First-principles data

r²SCAN run on Cu [Fm-3m], under a constant hydrostatic tension of 2 GPa, in tension along [100], other stresses relaxed, stress and strain counted from the hydrostatic state (remark: past the first instability in r2SCAN) finished: bond length d of the most stretched Cu–Cu pair at a tensile strain of 37.5% = 2.986 angstrom, bond length d of the most stretched Cu–Cu pair at a tensile strain of 40% = 3.022 angstrom, bond length d of the most stretched Cu–Cu pair at a tensile strain of 42.5% = 3.058 angstrom
r²SCAN run on wurtzite AlN with B on 16.7% of the cation sites and Gd on 16.7% of the cation sites, stress-free, one quasi-random Al32B8Gd8N48 cell, single domain (remark: not checked against measurements) finished: e33 = 1.49 C/m², e31 = -0.43 C/m², e15 = -0.38 C/m², e31,f = -1.03 C/m²